Calculated properties

When Be₄Li₇Si₃B [P4̄3m] is calculated with r2SCAN, the total magnetic moment per atom is 0.00 Bohr magnetons per atom.